Simulation summary

At the DFT (PBEsol) level, In incorporated on the Au sublattice (In_{Au}) in Zr6NbAu (C2/m, no. 12) (substituted fraction x = 1/4) shows a density of states within about 0.4 eV of the Fermi level of 1.217 states/eV per atom.
According to DFT (PBEsol), Ti2Ni4CdGa (P4/mmm, no. 123) has a density of states within about 0.4 eV of the Fermi level of 0.976 states/eV per atom.
According to r2SCAN meta-GGA, V substituting for Nb in Ti3NbN (R-3m) (1 in 7) has a density of states within about 0.4 eV of the Fermi level of 0.630 states/eV per atom.
According to r2SCAN meta-GGA, Mo substituting for Cr in CrRh3 (Pm-3m) (1 in 8) has a density of states within about 0.4 eV of the Fermi level of 0.988 states/eV per atom, a spin polarisation near the Fermi level of 26.83 %, a net spin moment of the cell of 12.11 μB and a largest spin moment on one atom of 2.851 μB.